First-principles data

| crystal | case | method | workfunction [eV] |
|---|---|---|---|
| MnP-type NiGe(001) surface | film thickness 11.5 Å | GGA-PBEsol | 4.46 |